| Crystal | System | Method | Remark | Result |
|---|---|---|---|---|
| the gas-phase ion-pair formation e⁻ + Ge(NHMe)(NEtMe) → Ge(NHMe)⁻ + NEtMe⁺ (rearranged) + e⁻ | - | PBE0-D3(BJ)//ωB97X-D3(BJ) | not checked against measurements; a ground state's spin is unsure | thermodynamic energy threshold E$_{thr}$ at 0 K 7.89 eV |
| the reaction Ru(hfac)(CO)2* → Ru(CO)2* + hfac* on Ru(0001) | hfac: hexafluoroacetylacetonate | r2SCAN+rVV10//rev-vdW-DF2 | the same calculation in rev-vdW-DF2 missed its lab check; the saddle has no imaginary mode on a rigid slab; the barrier may be too low, as DFT didn't follow the whole path | forward barrier E$_a$,fwd, referenced to the adsorbed reactant 0.66 eV |
| amorphous hydrogenated silicon nitride (SiN:H) with 20 atomic percent hydrogen (simulation cell Si$_{44}$N$_{62}$H$_{26}$) | reaction Si-H + H2 → Si-H + H2 of one molecule with one Si-H bond, cleavage of one 1.49 Å bond chosen for a low-lying transition state, between an attacked Si bonded to 1 H and 3 N and a leaving H bonded to 1 Si | rev-vdW-DF2 on r2SCAN+rVV10 geometries | the same calculation in r2SCAN+rVV10 missed its lab check on reaction energies; the glass is a bond-switching model; an exchange, so it measures only a rearrangement of the glass | energy change on reaction (starting from the free gas and the empty glass, by-product lost to the gas phase, negative if energetically favoured) 0.00 eV |
| In-Zn-O in the amorphous phase (In:Zn at. ratio 2:1) | Zn atom (bonded to 5 O at 1.94 to 2.14 Å), quenched structure 1, no defects | r2SCAN with semicore states | such values missed their lab check; a learned potential made the glass; the sign means little, as η is near 1 | nuclear quadrupole coupling constant C_Q of ⁶⁷Zn 11.5 MHz |